Computed values

Li5NBr2 [#71]; HISS; calculated lowest direct bandgap 3.978 eV
AuMgBa [#129]; HISS (remark: doubtful: it relaxed to a cell whose proportions differ from the given one's by over 8%); atomic volume 31 Å³/atom
AlSc2 [#139]; PET-OMAD-S (machine-learned potential); atomic volume 21 Å³/atom
NbScSr2O6 [#225]; PBEsol; G_VRH 97.09 GPa; polycrystalline Young's modulus (Hill) 243.2 GPa; elastic stiffness coefficient c11 328.5 GPa; elastic stiffness coefficient c12 81.53 GPa; elastic stiffness coefficient c44 82.62 GPa
ThAg2Cs2S4 [#12]; r2SCAN; electron effective mass 0.68 mₑ
ScCuGeS4 [#82]; PBEsol; Debye temperature Θ_D from the average sound velocity 212.5 K
Zn3Mg3SiO8 [#12]; r2SCAN; ε(0) 11
LaCuAl3 [I4mm]; r2SCAN+rVV10; density of states N(E) averaged over approximately E_F ± 0.2 eV 0.265 states/eV per atom
Li2KSbS4 [#121]; HISS; calculated band gap 3.8 eV
InZr4Sc [#65]; PET-MAD-S 1.6 (machine-learned potential) (remark: without LO-TO splitting); maximum zone-center phonon frequency (no LO-TO splitting) 193 cm-1
InNi2Ba2 [#166], pressure: 1 GPa; PBEsol; density of states N(E) averaged over approximately E_F ± 0.2 eV 1.007 states/eV per atom
In2TaF8 [#12]; mBEEF; density of states N(E) averaged over approximately E_F ± 0.4 eV 0.052 states/eV per atom
AgGaSe2 [Pmn21]; optB88-vdW (remark: doubtful: it includes the strain energy of another functional's geometry); structural energy difference relative to the I-42d form 72.74 meV/atom
HgPbNa2Cl6 [#146], uniaxial strain ∥ [1-100]: +0.75%; PBEsol; lowest optical phonon frequency at Γ (imaginary shown as negative) 50.39 cm-1; mean high-frequency relative permittivity 3.886; directionally averaged long-wavelength refractive index 1.971
CoRuMo6 [#200]; PBEsol; elastic stiffness coefficient c44 76.51 GPa; max. atomic spin moment m_s 0.808 μB; Poisson's ratio (Hill) 0.333; isotropic aggregate V_P 6.333 km/s; transverse sound velocity v_t of the polycrystalline aggregate 3.172 km/s; Debye temperature Θ_D from the average sound velocity 433.9 K
Rb2YBiTe4 [P2/m]; PBEsol; harmonic mean of the directional hole effective masses 0.506 mₑ; G_VRH 16.24 GPa; polycrystalline Young's modulus (Hill) 40.99 GPa; Poisson's ratio (Hill) 0.262; isotropic aggregate V_P 3.025 km/s